Computed values

We ran r2SCAN+rVV10 on a surface Ru atom (bonded to 2 H and 9 Ru, and to N of the adsorbate; level with the adsorbate-free surface's top heavy atom; one of 2 alike) beside intact adsorbed NO on H_fcc/Ru(0001) at θ_H = 1 (coverage 0.99 × 10¹⁴ cm⁻²) (remark: a bond of the surface opens) and found that its ruthenium–hydrogen bond length is 1.86 Å, its min. Ru-Ru bond distance is 2.63 Å, its maximum Ru–Ru bond length is 2.74 Å and its length of the Ru-N bond to the adsorbed species is 2.04 Å. We ran r2SCAN+rVV10 on a surface Ru atom (bonded to H, 6 Al and 4 Ru, and to C of the adsorbate; level with the adsorbate-free surface's top heavy atom) beside reacted HfCp(NMe2)3 (split into C11H22HfN3 (on Al and Ru) and H (on Ru)) on bare RuAl(110) (coverage 1.00 per nm²) (remark: other products may be lower) and found that its ruthenium–hydrogen bond length is 1.97 Å, its min. Ru-Al bond distance is 2.56 Å, its max. Ru-Al bond distance is 2.65 Å, its min. Ru-Ru bond distance is 2.96 Å, its maximum Ru–Ru bond length is 3.02 Å and its length of the Ru-C bond to the adsorbed species is 2.44 Å.